Calculated properties

| formula | symmetry | case | theory | remark | result |
|---|---|---|---|---|---|
| the reaction AlCl3* → AlCl2* + Cl* on Al-terminated γ-TiAl(110) precovered with 6.6 I per nm² | - | 1.37 nm² cell | r2SCAN+rVV10//rev-vdW-DF2 | the same calculation in rev-vdW-DF2 missed its lab check on clean surfaces' barriers; the barrier may be far too high, as the path may not begin at the reactant's lowest pose; the surface itself rearranges; may include a further rebuilding of the surface; the slab's lower magnetic state isn't used; it binds differently on the clean surface | coverage-induced shift of the transition-state energy from its clean-surface value, both relative to the gas phase 1.91 eV |
| amorphous In-Ga-Zn oxide (In:Ga:Zn = 2:1:2) | - | Zn atom (bonded to 4 O; 3.35 Å from the defect) at an O vacancy holding two H (charge 0; as two H on metals; the missing O was bonded to 2 In and 1 Zn; nearest metals Zn at 2.0 Å, In at 2.1 Å, Zn at 2.9 Å, In at 3.1 Å and Zn at 3.4 Å) | r2SCAN | such values missed their lab check; a learned potential made the glass; includes a lasting rearrangement of the glass; the sign means little, as η is near 1 | ⁶⁷Zn quadrupolar coupling constant C_Q -15.0 MHz; electric field gradient asymmetry parameter 0.93 |
| TS of the silylation Co(CH2CHCH2)(CO)3(g) + Si2Cl6(g) → Co(SiCl3)(CO)3(g) + SiCl3CH2CHCH2(g) | - | via the spin-singlet route | ωB97X-D3(BJ) | - | distance between the Co and C atoms of the bond being broken 2.20 Å; MBO of the breaking Co–C bond 1.09; breaking Si–Si bond length 2.47 Å; Mayer bond order of the scissile Si–Si bond 0.70; interatomic distance R(Co-Si) of the incipient bond 2.76 Å; Mayer bond order of the forming Co-Si bond 0.22 |
| vacant O site near the interface of SiO2 on both polar faces of Al0.25Ga0.75N | - | 1.4 Å into amorphous SiO2 from interface 1 (metal-polar Al0.25Ga0.75N(0001)/SiO2), site bonded to 1 Ga and 2 Si | HISS | one site in one model; a metastable level in HSE06; includes a wider rearrangement of the stack; not converged with the cell's size; the same calculation in HSE06 missed its lab check | Et − Ev (0/-1), Al0.25Ga0.75N 4.29 eV |
| Ti2AlC | P63/mmc, hexagonal | yttrium diffusion by exchange with a vacancy, substituting for Al, as a complex with a vacant Al site | r2SCAN | - | Bader charge on Y at the saddle point 0.64 e; magnetic moment of Y at the transition state 0 μ_B; relaxation volume at the saddle point 10.0 Å³; minimum Y-Ti distance at the transition state 2.65 Å; minimum Y-Al distance at the transition state 3.00 Å |
| adsorbate-free Al(111) surface | - | ordered monolayer of the thiol C7H8S (R-SH → RS* + ½ H2, R = benzyl), 4.15 molecules/nm², 2 per cell | BEEF-vdW on rev-vdW-DF2 geometries | this kind of calculation missed its lab check; such changes were mostly too negative; a thicker slab binds a little more weakly | work function shift relative to the uncoated surface -0.69 eV |
| gas-phase dissociative electron attachment e⁻ + Htriaz → (CH3)2CHNN + NHiPr⁻ | - | parent molecule: 1,3-diisopropyltriazene | CCSD(T)//ωB97X-D3(BJ) | not checked against measurements | 0 K thermochemical limit for the reaction 1.21 eV |
| borosilicate glass with an atomic ratio B:Si = 4:15 (modeled as Si30B8O72) | - | reaction Si-O + NH3 → Si-NH2 + H-O of one molecule with one Si-O bond, transition structure for scission of a representative 1.61 Å bond in a 153° Si–O–Si bridge, target Si bound to 4 O, departing O to 2 Si | r2SCAN+rVV10 | the glass is a bond-switching model | Bader effective charge of the Si being attacked 3.22 e; Bader charge of the leaving oxygen -1.51 e; Bader charge on the N atom of the molecule -1.52 e; q_Bader(transferred H) 0.59 e |
| reaction TiI4* + SiI3* → TiI3* + SiI4* on Si-terminated C49-TiSi2(021) (axes a < c < b) | - | - | harmonic transition-state theory on r2SCAN+rVV10//rev-vdW-DF2 | the same calculation in rev-vdW-DF2 missed its lab check on barriers; the surface itself rearranges; an adsorbate has partly split; close to its periodic image, so may depend on the cell's size; further bonds break past the saddle | log10 of the forward rate constant in s⁻¹ at 200 °C, per site at unit coverages -0.7; log10 of the forward rate constant in s⁻¹ at 300 °C, per site at unit coverages 1.9; log10 of the forward rate constant in s⁻¹ at 400 °C, per site at unit coverages 3.7 |
| hydroxylated α-cristobalite SiO2(101) (single silanols, 4.9 OH/nm²) | - | reaction O-SiH2(NMe2)* + H2O → O-SiH2(OH)* + HNMe2 (co-reactant's ligand exchange; following O-H* + SiH2(NMe2)2 → O-SiH2(NMe2)* + HNMe2; the grafted Si is bonded to one O of the surface), 1.63 nm² supercell | rev-vdW-DF2//r2SCAN+rVV10 | not checked against measurements | E(pre-reaction complex) − E(surface) − E(gas-phase reactant) -0.65 eV; overall reaction energy ΔE (isolated reactants → isolated products) 0.01 eV; ΔE from infinitely separated reactants to infinitely separated products for the best of the sites tested -0.38 eV; ΔE (separated reactants → adsorbed products, before desorption) -0.64 eV; ΔE for desorption of the volatile product 0.66 eV |
| gaseous SnMe3(OPh) | - | name: trimethyl(phenoxo)tin | G0W0@ωB97X-D3(BJ)//ωB97X-D3(BJ) | not checked against measurements | EB of occupied level 20 (numbered from the HOMO, degenerate levels grouped) 25.8 eV; EB of occupied level 21 (numbered from the HOMO, degenerate levels grouped) 30.4 eV |
| NbN | P-6m2, hexagonal | tantalum impurity atoms dissolved, element-rich limits at μi = μi(pure element) or where a vacancy formation energy reaches zero, other compounds neglected | RPBE on r2SCAN geometries | the same calculation in r2SCAN missed its lab check | Q (V_Nb mechanism, equilibrium, Nb-rich, from the most stable site) 6.07 eV; N-rich equilibrium activation enthalpy of diffusion via V_Nb, with its most stable site as the zero of energy 4.16 eV |
| C-type Y2O3 | - | point defect Co_Y, Y site with O coordination number 6 and average bond distance 2.28 Å, supercell moment 6 μB for charge +2, 5 μB for charge +1, metastable atomic arrangement for charge +1 | HSE06 | the same atoms are lower as another defect; the spin is unsure; a lower electronic state was found; the carrier changes its orbital on the way; the host also self-traps holes; such barriers missed their lab check, and real ones can be far lower | Marcus activation energy for hole capture by the defect in charge state +1 0.05 eV |
| hydroxylated α-Al2O3(0001) with 15.3 bridging OH/nm² | - | reaction O-H* + Mn(EtCp)2 → O-Mn(EtCp)* + EtCpH (first ligand exchange), 1.37 nm² surface cell | rev-vdW-DF2//r2SCAN+rVV10 | not checked against measurements; the gas's spin state is unsure | adsorption energy before reaction, E(adsorbed) − E(separated) -1.24 eV; reaction energy ΔE, separated reactants → separated products -0.71 eV; E_rxn at the most stable site found (separated products vs. separated reactants) -0.68 eV; reaction energy ΔE, separated reactants → adsorbed products (before desorption) -1.46 eV |
| hydroxylated β-Ga2O3(010), with 5.8 terminal OH and 5.8 bridging OH per nm² | - | reaction O-GaMe2* + O → O-GaOMe* + Me (ligand's substitution by a radical; following O-H* + GaMe3 → O-GaMe2* + CH4; the grafted Ga is bonded to one O and one OH of the surface), 1.37 nm² cell | HSE06-D3(BJ)//r2SCAN+rVV10 | not checked against measurements | adsorption energy before reaction, E(adsorbed) − E(separated) -0.32 eV; reaction energy ΔE, separated reactants → separated products -1.40 eV; reaction energy ΔE, separated reactants → adsorbed products (before desorption) -1.63 eV; energy cost of desorbing the gaseous product from the surface 0.23 eV |
| GeSe with an amorphous structure | - | one H2 molecule, at one cell's bottleneck, in a ring of 9 Ge and 4 Se atoms, centred 1.89 Å from the nearest atom of the undisturbed glass, closest contact H to Ge 2.56 Å | r2SCAN+rVV10 | a learned potential made the glass; a lower path may be missing | jump distance 3.0 Å; net displacement of the most displaced host atom in the barrier-crossing event 0.9 Å; diffusion barrier of that individual hop from its less stable site, with coarser settings 0.09 eV; single-hop migration barrier from the deeper site (coarser settings) 0.40 eV |
| WO(ads) on Si-terminated t-WSi2(112) (O precoverage = 12.1 nm⁻²) | - | surface cell area 1.24 nm² | rev-vdW-DF2 | the surface itself rearranges; the layer rearranges into a higher form than its reference, and a lower one may exist; may include a further rebuilding of the surface | total net Bader charge summed over the adsorbate atoms -0.72 e; ΔΦ (after minus before adsorption) 0.12 eV; highest-frequency harmonic mode of the adsorbate 682 cm⁻¹ |
| heavily doped BAs (F-43m) with 1.56% substitution of B by Ge ([Ge] = 5.7×10²⁰ cm⁻³) | - | periodically repeated neutral dopants, lattice constants fixed at the undoped r2SCAN values, no SOC | r2SCAN | not checked against measurements | zone-folding-corrected Fermi velocity ratio vF(doped)/vF(undoped band) 0.99; retained spectral weight (unfolded band, Fermi surface) 76 %; proportion of the band's wavefunction weight on Ge sites at E = EF 6.5 %; projected weight of the undoped band on the atom to be replaced, at the Fermi surface 0.7 % |
| 2H-AlN | - | Y_Al–Ge_Al center, charge 0, spin 1/2, about C1 symmetry, nucleus: Ge with 4 N at 1.91 to 1.96 Å, part of the defect and with the most spin | r2SCAN on HSE06 geometries | this charge is never the stable one; the sign means little, as η is near 1 | CQ(⁷³Ge) 22.8 MHz |
| Zr-doped GaAs (F-43m, 6.25% of Ga sites substituted, 1.4×10²¹ cm⁻³) | - | periodically repeated neutral dopants, lattice constants fixed at the undoped r2SCAN values, no SOC | r2SCAN | not checked against measurements | mean energy of the second-lowest minority-spin Zr d level in the conduction band relative to the VBM 4.07 eV; energy of the bottom of the second-lowest minority-spin zirconium d level in the conduction band above the valence-band maximum 3.42 eV; upper edge of the second-lowest minority-spin Zr d level in the conduction band relative to the VBM 4.48 eV; occupation of the second-lowest Zr-d state within the conduction band (minority-spin channel) 0.0 %; Zr weight of the second-lowest minority-spin Zr d state in the conduction band 30 % |
| amorphous In-Zn oxide (In:Zn = 5:1) | - | O atom (bonded to 3 In and 1 Zn; 3.44 Å from the defect) at an O vacancy holding two H (charge 0; as two H on metals; the missing O was bonded to 3 In; nearest metals In at 2.0 Å, In at 2.3 Å, In at 2.5 Å, Zn at 2.9 Å and In at 3.4 Å) | r2SCAN | not checked against measurements; a learned potential made the glass; with the core hole its sign may differ | initial-state O 1s core-level shift (CLS) from the mean O binding energy in the defect-free film 0.43 eV; defect-induced initial-state shift in the O 1s binding energy of the same atom -0.16 eV |
| amorphous In-Ga-Zn-O (In:Ga:Zn = 1:1:2) | - | O atom (bonded to 1 Ga and 3 Zn; 2.92 Å from the defect) at interstitial H (charge -1; as H on metal; nearest metals Zn at 1.6 Å, Ga at 1.8 Å, Zn at 2.9 Å, Ga at 3.0 Å and Ga at 3.3 Å) | r2SCAN | not checked against measurements; a learned potential made the glass; usually not the lowest form at this charge; includes a lasting rearrangement of the glass; without the cell's charged background, about 0.2 eV higher per unit of positive charge; with the core hole its sign may differ | initial-state O 1s core-level shift (CLS) from the mean O binding energy in the defect-free film -0.30 eV; defect-induced initial-state shift in the O 1s binding energy of the same atom -0.37 eV |
| bare monoclinic-phase HfO2 (-111) substrate | - | C atom (in C9H17N2Zr; bonded to 3 H and N; 1.6 Å above the adsorbate-free surface's top heavy atom) of the adsorbed product of the step ZrCp(NMe2)3 → Zr(C5H5)(NMe2)2* + NMe2*, adsorbed at a surface density of 0.76 × 10¹⁴ per cm² | HSE06 ΔSCF on r2SCAN+rVV10 geometries | not checked against measurements; the product may have lower forms | XPS chemical shift of C 1s relative to carbon bonded to 3 H and N in gaseous cyclopentadienyl tris(dimethylamino)zirconium 0.32 eV |
| beta-SiC | - | B_C–B_C center, 3C polytype, charge +1, spin 1/2, about Cs symmetry, nucleus: Si with 3 C at 1.88 to 1.89 Å and 1 B at 1.96 Å, 1.96 Å from the atom with the most spin, mean of 2 alike | HSE06 | probably depends on the cell's size; the isotropic part lacks core polarization | isotropic hyperfine constant a(²⁹Si) 13.0 MHz; anisotropic ²⁹Si hyperfine constant b (A∥ = a + 2b) -4.42 MHz |